First-principles data

We ran PET-MAD-S 1.6 (machine-learned potential) on NaAgO in I4/mmm, tetragonal (uniaxially strained by +2% along [001]) and found that its strain energy E_s is 1.570 meV per atom and its stress along the uniaxial loading direction (positive for tension) is 1.424 GPa.